DFT results

Crystal  System  Functional  Remark  gas-phase electronic component of the free-energy barrier at 25 °C [kJ mol⁻¹]  Continuum solvation component of the Gibbs free energy barrier at 25 °C [kJ mol⁻¹]  Zero-point correction to the Gibbs free energy barrier at 25 °C [kJ mol⁻¹]  ΔH<sub>therm</sub> contribution to ΔG‡(25 °C) [kJ mol⁻¹]  Activation entropy term −TΔS‡ at 25 °C [kJ mol⁻¹]
the aqueous cleavage of the Ga-As bond of Ga(OH)2(H2O)-AsH2 (a cluster model of GaAs) by water  3 further explicit waters, in pure water, hydrolysis  ωB97M-V/SMD//B3LYP-D4  this method missed its lab check; the metal has fewer neighbors than in many solids, so may react far more easily than its film; the metal may hold too few waters; ωB97M-V's barriers on metals are below measured ones  128.1  -38.0  -15.0  -1.6  3.5
the aqueous cleavage of the Al-N bond of AlCl2(H2O)-NH2 (a cluster model of AlN) by water  3 further explicit waters, in pure water, hydrolysis  ωB97M-V/SMD//B3LYP-D4  this method missed its lab check; the metal has fewer neighbors than in many solids, so may react far more easily than its film; the metal may hold too few waters; ωB97M-V's barriers on metals are below measured ones  32.7  26.4  -11.4  3.8  -13.3